[DFT (r2SCAN)] germanium-I, nearest-neighbor As_Ge–v_Ge pair, most stable configuration of each charge state (remark: the spin is unsure): (-/2-) CTL above the VBM = 0.30 eV, pressure derivative of the (-1/-2) level position above the valence-band maximum = -1 meV/GPa, pressure coefficient of the (-1/-2) transition level relative to the conduction band, as depth below the CBM = 47 meV/GPa
[rev-vdW-DF2] conversion of Ir(C2H4)* to C2H4* and Ir* on the nitrogen-covered (5.8 atoms/nm²) (111) face of iridium, supercell area of 1.03 nm² (remark: this method puts whole depositions too far uphill): reaction energy with each species adsorbed separately = 0.54 eV
[ωB97X-D3(BJ)] gaseous RhH(MeCp)Br: molecular dipole moment = 6.42 D
[LC-ωPBE-D3(BJ)/SMD//B3LYP-D4] Ge–Si bond oxidation by aqueous HO2⁻ in the Ge(OSiH3)3-SiH3 cluster model of native-oxide-covered SiGe, 1 M etchant, +3 explicit H2O, multi-step oxidation (remark: this method missed its lab check; the change with temperature is unreliable; another path, with a much lower barrier, may be taken instead; ωB97M-V's barriers for Ge and SiGe are far above those from measured etch rates): log10 of the Eyring rate constant per bond (s⁻¹) at 80 °C and 1 M etchant = 0.6
[RPBE//rev-vdW-DF2] the reaction PF2* → PF* + F* on Al/Ru-terminated RuAl(110) (remark: not checked against measurements): reaction energy with each species adsorbed separately = 0.01 eV
[RPBE//rev-vdW-DF2] the reaction Al(CH3CH(CH2)CH3)I2* → Al(CH3CH(CH2)CH3)I* + I* on Al/Cu-terminated θ-CuAl2(101): ETS − EIS, with the adsorbed reactant as initial state = 0.01 eV, apparent activation energy relative to the gas-phase reactant = -0.65 eV
[DD-PBE0 on HSE06 geometries] silicon-I, nearest-neighbor Pt_Si–Li_i pair, charge 0, spin 1/2, about C1 symmetry, nucleus: Si with 4 Si at 2.35 to 2.36 Å, 3.86 Å from the atom with the most spin, mean of 2 alike (remark: the ground state is unsure; the isotropic part lacks core polarization): ²⁹Si isotropic hyperfine coupling constant = -22.3 MHz, ²⁹Si dipolar hyperfine coupling T (A∥ = a_iso + 2T) = -3.45 MHz
[DD-RSH-CAM] LiNbO3-type lithium tantalate, point defect Ce_Li (remark: not checked against measurements): ZPL position for hole capture by a center of charge +2 = 3.74 eV, Franck-Condon shift dFC for capture of a hole by a center of charge +2 = 1.17 eV, average vibrational quantum for hole capture by a center of charge +2 = 71 meV, lower bound on the Huang–Rhys factor S for hole capture in charge state +2 = 16.4, classical barrier for nonradiative hole capture in charge state +2 = 1.43 eV, free-to-bound emission peak (radiative hole capture, initial q = +2) = 2.58 eV
[RPBE on r2SCAN geometries] Pd2Si (P-62m), Al migration by the interstitial mechanism (remark: not checked against measurements; a lower path may be missing): activation energy for migration in the [001] direction = 3.08 eV, upper bound on the barrier to 3D long-range migration, Em = 3.32 eV, solution energy at the highest saddle point, relative to bulk Al = 2.34 eV
[r2SCAN on r2SCAN+rVV10 geometries] zb-ZnS(110) with one H2S per outermost Zn, 1/3 dissociated into SH + H, surface S atom (bonded to H and Zn; accepting an H bond from N, donating an H bond to S; level with the adsorbate-free surface's top heavy atom) beside reacted SiMe3(NMe2) (turned into C5H16NSi (with H from the slab, with no bond to the surface)), 0.82 nm⁻² coverage (remark: the surface is metastable, as it has a lower form; other products may be lower): S Bader charge (ground state) = -0.57 e, S Bader charge (core-hole state, incl. hole charge) = -0.37 e
[r2SCAN+rVV10] clean (0001) surface of ruthenium, surface Ru atom (bonded to 9 Ru, and to 2 C of the adsorbate; 0.2 Å above the adsorbate-free surface's top heavy atom; one of 2 alike) beside intact adsorbed dicobalt hexacarbonyl tert-butylacetylene, 0.63 nm⁻² coverage (remark: partly dissociated, with a bond stretched by over 18%): shortest Ru–Ru bond = 2.68 angstrom, longest Ru-Ru bond distance = 2.77 angstrom, min. Ru-C bond length (C in adsorbate) = 2.12 angstrom, d_max(Ru–C_ads) = 2.28 angstrom
[hybrid DFT (HSE06)] hexagonal germanium dioxide, point defect Mg_Ge, charge -1, spin 1/2, about C2 symmetry, nucleus: Ge with 4 O at 1.74 to 1.75 Å, 3.74 Å from the atom with the most spin, mean of 2 alike: CQ(⁷³Ge) = 9.90 MHz, ηQ = 0.86, local spin population from Voronoi analysis = 0.000 electrons
[binary-encounter-Bethe (BEB) theory on G0W0 levels//ωB97X-D3(BJ)] gaseous GeOCl2, name: dichlorooxogermanium (remark: not checked against measurements): total electron-impact ionization cross section at 12 eV = 0.0914 Å², total electron-impact ionization cross section at 15 eV = 1.10 Å², total electron-impact ionization cross section at 20 eV = 3.71 Å², total electron-impact ionization cross section at 30 eV = 7.28 Å², total electron-impact ionization cross section at 50 eV = 10.3 Å², total electron-impact ionization cross section at 70 eV = 10.9 Å²
[RPBE//rev-vdW-DF2] surface reaction RhCl2_ads → RhCl_ads + Cl_ads on single-crystal Rh(100) (remark: this method puts whole depositions too far uphill): reaction energy with each species adsorbed separately = -0.45 eV
[hybrid DFT (HSE06)] V_N + 2H defect close to the interface of Si3N4 on the polar faces of Al0.25Ga0.75N, cation-polar (0001) Al0.25Ga0.75N/Si3N4 interface #1, site 1.4 Å into Al0.25Ga0.75N (remark: one site in one model; a metastable level; the passivant doesn't stay bonded at the defect; its depth differs with its charge; this method missed its lab check): thermodynamic charge transition level ε(+3/+2) referenced to the Al0.25Ga0.75N valence band maximum = 2.37 eV, thermodynamic charge transition level ε(+2/+1) referenced to the Al0.25Ga0.75N valence band maximum = 2.01 eV
[detailed balance with unit sticking on optB88-vdW//rev-vdW-DF2] CH3Cl* on Al-terminated Ni2Al3(10-11) (remark: the same calculation in rev-vdW-DF2 missed its lab check on binding energies): log10(k_des/s⁻¹) at 200 °C = 10.1, log10(k_des/s⁻¹) at 300 °C = 10.8, log10(k_des/s⁻¹) at 400 °C = 11.2
[DFT (r2SCAN)] Cu3Al (Pmmn), freestanding 1.34 nm thick membrane with (001) surface orientation, made, 12 atomic planes, both surfaces mixed Al-Cu, terminating cut 0.77 Å above the next Cu plane, b longer than a, at 300 K, conduction along [010] (remark: not checked against measurements): conductance per unit width in the ballistic limit = 13.2 G₀/nm, ballistic electrical conductance divided by cross-section area = 0.760 ×10¹⁵ S/m², specific ballistic conductance (G/A) divided by its bulk value = 0.807, relative conductivity σ/σ_bulk (constant-τ approximation, same τ for both) = 0.721
[r2SCAN with semicore states] amorphous gallium-zinc oxide (1:1 Ga:Zn), Ga atom (bonded to 5 O at 1.85 to 2.03 Å), quenched, defect-free, sample ID 5 (remark: such values missed their lab check; a learned potential made the glass): ⁷¹Ga quadrupolar coupling constant C_Q = -16.1 MHz
[DD-PBE0 on HSE06 geometries] magnesium oxide (Fm-3m), nearest-neighbor Al_Mg–Sc_Mg pair, charge +1, spin 1/2, about C2v symmetry, nucleus: Mg with 6 O at 2.08 to 2.35 Å, 2.99 Å from the atom with the most spin, mean of 2 alike (remark: the isotropic part lacks core polarization): ²⁵Mg isotropic hyperfine coupling constant = -1.98 MHz, axial component b of the ²⁵Mg hyperfine tensor (A∥ = A_iso + 2b) = -0.45 MHz
[HSE06 on r2SCAN geometries] amorphous Ga-Zn oxide (Ga:Zn = 1:5), Zn atom (bonded to 4 O; 3.42 Å from the defect) at an O vacancy (charge +2; the missing O was bonded to 2 Ga and 1 Zn; nearest metals Ga at 2.1 Å, Zn at 2.6 Å, Zn at 3.0 Å, Ga at 3.3 Å and Zn at 3.4 Å) (remark: such values missed their lab check; a learned potential made the glass; the sign means little, as η is near 1): ⁶⁷Zn quadrupolar coupling constant C_Q = -10.7 MHz
[HSE06 on r2SCAN geometries] In-Ga-Zn oxide (amorphous, 5:1:3 metal atomic ratio), O atom (bonded to 4 In; 3.06 Å from the defect) at an O vacancy holding one H (charge -1; as H on metal; the missing O was bonded to 2 In and 2 Zn; nearest metals In at 1.7 Å, In at 2.0 Å, Zn at 2.3 Å, Zn at 2.9 Å and Ga at 3.6 Å) (remark: such values missed their lab check; a learned potential made the glass; it may ionize in a larger cell; metals trap two of the electrons, and in HSE06 such forms are almost never as stable as charge +1): ¹⁷O quadrupole coupling C_Q (eQV_zz/h) = -2.53 MHz
[HSE06 on r2SCAN geometries] amorphous In-Ga-Zn oxide (In:Ga:Zn = 5:1:6), O atom (bonded to 2 In and 2 Zn; to 2 In and 1 Zn without the defect; 3.29 Å from the defect) at an O vacancy with one H 2.5 Å away (charge -1; as H on metal; the missing O was bonded to 3 In; the metals nearest to the vacant site are In at 1.9 Å, In at 2.2 Å, In at 2.4 Å, In at 2.5 Å and Ga at 3.6 Å) (remark: such values missed their lab check; a learned potential made the glass; it may ionize in a larger cell; metals trap two of the electrons, and in HSE06 such forms are almost never as stable as charge +1; includes a lasting rearrangement of the glass): ¹⁷O quadrupole coupling C_Q (eQV_zz/h) = 4.16 MHz
[DFT (r2SCAN)] one Au interstitial in organosilicate glass (SiCOH) with one CH3 per Si, q = +2, ensemble mean over amorphous models, lowest-energy site in each (remark: the glass is a bond-switching model): QTAIM charge of Au = 0.56 e, net spin moment = 1 μ_B
[DD-PBE0 on HSE06 geometries] ordered Hf0.5Zr0.5O2 (Pc), point defect Zn_Hf, polar orthorhombic phase, Hf and Zr in alternate (001) planes, charge -1, spin 1/2, about C1 symmetry, nucleus: Zn with 6 O at 2.09 to 2.26 Å, part of the defect, 2.09 Å from the atom with the most spin (remark: this charge is never the stable one; the isotropic part lacks core polarization): isotropic hyperfine coupling constant of ⁶⁷Zn = -14.7 MHz, ⁶⁷Zn anisotropic hyperfine constant b (A∥ = a + 2b) = 0.65 MHz
[hybrid DFT (HSE06)] B on Si's site with added H near the interface of SiO2 on Si(001) (model 2), 0.6 Å into the amorphous SiO2 from interface 1 (remark: one site in one model; this method missed its lab check): isotropic part of the 29Si hyperfine tensor at the atom with the largest spin, charge state +1 = -178.1 MHz
[r2SCAN+rVV10] amorphous SrTiO3, reaction Sr-O + HCl → Sr-Cl + H-O of one molecule with one Sr-O bond, at one 2.59 Å bond picked as typical, with the attacked Sr bonded to 7 O, and the leaving O to 1 Ti and 3 Sr at angles of 89°, 97° and 110° to the bond (remark: a learned potential made the glass; other bonds change too; the molecule falls apart with no barrier; includes a lasting rearrangement of the glass): change in zero-point energy on reaction (from the free molecule and the empty glass) = 0.15 eV
[hybrid DFT (HSE06)] 4H-silicon carbide, nearest-neighbor C_Si–C_i pair, 4H polytype, quasi-cubic silicon site, -1 charge state, spin-1/2, approximately Cs symmetry: total spin-up minus spin-down population of the C atoms = 0.78 electrons, total spin-up minus spin-down population of the Si atoms = 0.22 electrons
[DFT (r2SCAN)] amorphous gallium-zinc oxide (5:1 Ga:Zn), metal with the most spin at an O vacancy holding one H (charge 0; with one electron trapped on metals) (remark: not checked against measurements; a learned potential made the glass; this method's Ga and In couplings were 30 to 70% too small in two measured radicals; the isotropic part lacks core polarization; such forms are almost never the stable ones; some sites may ionize in a larger cell; some sites aren't minima in HSE06): isotropic ⁶⁹Ga hyperfine coupling, mean over 32 sites where that is Ga = 2310 MHz, isotropic ⁶⁹Ga hyperfine coupling, lowest of 32 sites where that is Ga = 959 MHz, highest isotropic ⁶⁹Ga hyperfine coupling constant among 32 sites where that is Ga = 4788 MHz, ⁶⁹Ga isotropic hyperfine constant a_iso, 1σ over 32 sites where that metal is Ga = 1084 MHz, isotropic ⁶⁹Ga hyperfine coupling (mean over the 22 sites where it's bonded to 3 O) = 2340 MHz, isotropic ⁶⁹Ga hyperfine coupling (mean over the 6 sites where it's bonded to 3 O and 1 H) = 2117 MHz
[harmonic transition-state theory on rev-vdW-DF2] Si3H8* dissociation to SiH3SiH2SiH2* + H* on the (111) face of Si-terminated CoSi2 carrying 6.3 CH2CHCH2 per nm², supercell area of 1.12 nm² (remark: this method missed its lab check on clean surfaces' barriers; the surface itself rearranges; the barrier may be too high, as the path starts above the reactants' lowest state; the layer rearranges into a higher form than its reference, and a lower one may exist; the search may have missed a lower arrangement of the layer; a lower path may have been missed; only an estimate, as no saddle converged): base-10 logarithm of the forward reaction rate constant in s⁻¹ at 200 °C = -4.3, base-10 logarithm of the forward reaction rate constant in s⁻¹ at 300 °C = -1.6, base-10 logarithm of the forward reaction rate constant in s⁻¹ at 400 °C = 0.3
[hybrid DFT (HSE06)] HfO2 (Pca21), Al on Hf's site next to Ta on Hf's site, charge -1, spin 1/2, about C1 symmetry, nucleus: Hf with 7 O at 2.08 to 2.26 Å, 3.36 Å from the atom with the most spin (remark: the electron may be partly the host's own): local spin population from Voronoi analysis = 0.007 electrons, atomic d spin population ρd (PAW sphere) = 0.007 electrons
[HSE06 on r2SCAN geometries] In-Ga-Zn oxide (amorphous, 2:1:3 metal atomic ratio), O atom (bonded to 1 In, 1 Ga and 1 Zn; 3.25 Å from the defect) at interstitial H (charge -1; as a hydroxyl; nearest metals Zn at 2.5 Å, Zn at 2.6 Å, In at 2.8 Å, Ga at 3.0 Å and In at 3.2 Å) (remark: such values missed their lab check; a learned potential made the glass; it may ionize in a larger cell; metals trap two of the electrons, and in HSE06 such forms are almost never as stable as charge +1; includes a lasting rearrangement of the glass): ¹⁷O quadrupole coupling C_Q (eQV_zz/h) = 5.23 MHz
[DFT (LDA)] perovskite CaTiO3 with 1 Mg for Ti and 2 Nb for Ti in 8 formula units, lowest arrangement found, stress-free, space group P1, pseudocubic axes a ≤ b ≤ c, single domain at 0 K and fixed strain (remark: the same calculation in r2SCAN+rVV10 missed its lab check; the cell is polar, so this may be a frozen ferroelectric's response; r2SCAN+rVV10 overestimates undoped CaTiO3's permittivity): dielectric constant along b between fields of ±1 MV/cm = 110, induced polarisation along the b axis at 1 MV/cm, in the stiffer sense = 9.47 μC/cm², energy storage density at 1 MV/cm along b, in the stiffer direction = 3.96 J/cm³, electric-field-induced polarisation under 1 MV/cm in the more polarisable sense of the b axis = 9.76 μC/cm², stored energy density ∫E dP from 0 to 1 MV/cm along b, on the softer side of the P–E curve = 4.21 J/cm³